DFT results

Ru2IrNiSi8 (P2/m)
functional: DFT-LDA
average DOS within approximately ±0.4 eV of the Fermi level: 0.423 states/eV per atom